Crystal, Space group, Theory, Position of the reflectivity dip [nm], Reflectivity at the dip [%]
tetragonal BaPdAl3, I4mm, r2SCAN, 400, 46